Computed values

Calculations on TiZn2Al (No. 123) with DFT-PBEsol yield an E_form of -0.35 eV per atom.